Computed values

compound & space group & functional & ΔH$_{f}$ [eV atom⁻¹] \\
\hline
RbScRu$_{2}$O$_{6}$ & No. 121 & WC & -1.69 \\